r2SCAN gives Sc4BBrCl4 [C2/m, #12] a formation energy per atom of -1.84 eV/atom.

r2SCAN gives Ba5Ga6H2 [P-3c1] a formation energy per atom of -0.59 eV/atom.

r²SCAN+rVV10 gives BiSb2As [R3m, #160] a formation energy per atom of 0.05 eV/atom.

As measured, ZrSi (B27 orthorhombic, Pnma) has a formation enthalpy of -35 kcal/mol, or -0.759 eV/atom. r2SCAN gives ZrSi [Pnma, #62] a formation energy per atom of -0.98 eV/atom.

r²SCAN+U+rVV10 gives KSrMnI5 [C2/c] a formation energy per atom of -1.42 eV/atom.

r²SCAN+rVV10 predicts that RbMg2Cd2Sb3 [P-4m2] has a formation energy per atom of -0.43 eV/atom.

r2SCAN gives ScMn6Sn2Ge4 [P6/mmm, #191] a formation energy per atom of -0.21 eV/atom.

r²SCAN+U predicts that NaTi4O8 [P-1, #2] has a formation energy per atom of -3.15 eV/atom.

When MgMoO4 (monoclinic, C2/m) is measured, the formation enthalpy is -1400.4 kJ/mol, or -2.419 eV/atom (298 K). r2SCAN predicts that MgMoO4 [P2/c] has a formation energy per atom of -2.43 eV/atom.

r2SCAN gives YCu2ScO2Se2 [P4mm] a formation energy per atom of -2.09 eV/atom.

r2SCAN predicts that Sr2Mg15Zn2 [R-3m, #166] has a formation energy per atom of -0.02 eV/atom.

r2SCAN predicts that CaCeN2 [I41/amd] has a formation energy per atom of -1.52 eV/atom.

r2SCAN predicts that Ni3Pd2 [R-3m, #166] has a formation energy per atom of 0.07 eV/atom.

r2SCAN predicts that VCr2Si [Ama2, #40] has a formation energy per atom of -0.32 eV/atom.

r2SCAN gives Y3Ni3Zn [Cmcm, #63] a formation energy per atom of -0.41 eV/atom.

r²SCAN+rVV10 gives Rb3Nd2HoTe6 [C2/m] a formation energy per atom of -1.66 eV/atom.

r2SCAN predicts that La3AgZn2 [P4/mmm] has a formation energy per atom of -0.31 eV/atom.

r2SCAN predicts that CrRu2 [Cm] has a formation energy per atom of 0.08 eV/atom.

r2SCAN gives Rh2ZnSn [P4/mmm, #123] a formation energy per atom of -0.48 eV/atom.

r2SCAN predicts that LaMgZnIn [F-43m, #216] has a formation energy per atom of -0.39 eV/atom.

r2SCAN predicts that Sr3CaTa2O9 [P21/c, #14] has a formation energy per atom of -3.34 eV/atom.

r2SCAN gives SrAgGa2 [R-3m] a formation energy per atom of -0.35 eV/atom.

r2SCAN gives Tb2Al3Ge4 [Cmce, #64] a formation energy per atom of -0.48 eV/atom.

r²SCAN+rVV10 gives Pa3TeBr7 [P3m1, #156] a formation energy per atom of -1.45 eV/atom.

r2SCAN gives Lu2Pd2O7 [Fd-3m, #227] a formation energy per atom of -2.13 eV/atom.

r²SCAN+rVV10 predicts that C16H28N2O16S2 [P-1, #2] has a formation energy per atom of -0.66 eV/atom.

r2SCAN gives CuTi2Se4 [C2/m] a formation energy per atom of -1.07 eV/atom.

r2SCAN predicts that KLi4Cu3F12 [Im-3, #204] has a formation energy per atom of -2.47 eV/atom.

r2SCAN predicts that Ag5InF8 [I-4] has a formation energy per atom of -1.63 eV/atom.

r²SCAN+U gives Co3PaO6 [P-1] a formation energy per atom of -1.96 eV/atom.

r2SCAN gives YAu2Si [Pnma, #62] a formation energy per atom of -0.75 eV/atom.

r2SCAN predicts that VNi4Zn3 [P4/mmm] has a formation energy per atom of -0.23 eV/atom.